Calculated properties

Cs3KCl4 in Pm-3m was studied in r²SCAN (remark: doubtful: it includes the strain energy of another functional's geometry), where its formation energy referenced to the Fm$\bar{3}$m phases of KCl and CsCl equals 30.42 meV per atom.

Within r²SCAN, CsK$_{3}$Cl$_{4}$ in Pm$\bar{3}$m (remark: doubtful: it includes the strain energy of another functional's geometry) is found to have a formation energy referenced to the Fm$\bar{3}$m phases of KCl and CsCl of 42.54 meV per atom.